Simulation summary

compound & space group & system & theory & remark & mean phonon-defect scattering rate (2 THz) [ns⁻¹] & mean phonon-defect scattering rate (3 THz) [ns⁻¹] & mean phonon-defect scattering rate (4 THz) [ns⁻¹] & mean phonon-defect scattering rate (6 THz) [ns⁻¹] & mean phonon-defect scattering rate (8 THz) [ns⁻¹] & mean phonon-defect scattering rate (12 THz) [ns⁻¹] \\
\hline
4H-silicon carbide & P6$_3$mc & yttrium atom occupying a carbon lattice site (Y$_{\mathrm{C}}$), 4H, C(k) site, q = +2, 1 unpaired e⁻, off-center Y, no phonon-carrier scattering, n$_{def}$ = 1×10²⁰ cm⁻³ & r2SCAN + T-matrix and Boltzmann transport & this method missed its lab check on dopants that give free carriers; the defect's scattering is probably a little low; leaves out scattering by the defect's spin or reorientation & 2.6 & 240 & 160 & 190 & 240 & 240 \\